DFT results

compound  case  theory  remark  result
the gas-phase reaction WF6 + cyclo[NHSiH2NHSiH2] → W(NHSiH2NHSiH2F)F5  second reactant: a molecular model of a silazane ring of two Si; surface modeled: silicon nitride  PBE0-D3(BJ)//ωB97X-D3(BJ)  not checked against measurements; a structure keeps a stray imaginary mode  heat of reaction ΔH at 298 K -135.6 kJ mol⁻¹
gas-phase reaction SiMe2(OMe)2 + NH3 → SiMe(NH2)(OMe)2 + CH4  -  ωB97M-V//PBE0-D3(BJ)  -  heat of reaction at 298 K (ΔH, negative if exothermic) -65.5 kJ mol⁻¹; ΔG (298 K, 1 bar) -66 kJ mol⁻¹; ΔG (500 K, 1 bar) -66 kJ mol⁻¹; ΔG (700 K, 1 bar) -66 kJ mol⁻¹